DFT results

According to DFT-r2SCAN, intermetallic TaFe2(10-10) surface [#194] has a surface energy per unit area of 2.91 J m-2.
At the r2SCAN+rVV10 level, the (001) surface of MnS2 [I-42d] shows a surface energy per unit area of 0.15 J m-2.
At the r2SCAN+rVV10 level, copper(II) thiocyanate(101) surface [#2] shows a surface energy per unit area of 0.15 J m-2.
According to DFT-r2SCAN, a (011)-oriented surface of Nb2V4O9 (niobium vanadium oxide) [#1] has a surface energy per unit area of 1.39 J m-2.
According to DFT-r2SCAN, the (0001) surface of ScW2Re2C4 [P-3m1] has a surface energy per unit area of 3.53 J m-2.
According to DFT-r2SCAN, a (001)-oriented surface of Na2NiAlO4 (sodium nickel aluminum oxide) [#74] has a surface energy per unit area of 0.82 J m-2.
According to DFT-r2SCAN, a (100)-oriented surface of CoRhAs (cobalt rhodium arsenide) [#62] (remark: perhaps lowered by a distortion) has a surface energy per unit area of 1.09 J m-2.
At the DFT-r2SCAN level, beta-NaFeO2-type LGSe(120) surface shows a surface energy per unit area of 0.43 J m-2.